DFT results

m-HfO2, Si_Hf–Cu_i, charge +2, spin 1/2, about C1 symmetry, nucleus: Cu with 5 O at 1.91 to 2.24 Å, 1 Si at 2.52 Å and 1 Hf at 2.74 Å, part of the defect and with the most spin; DD-PBE0 on HSE06 geometries (remark: not checked against measurements); e²Qq/h for ⁶³Cu: 61.6 MHz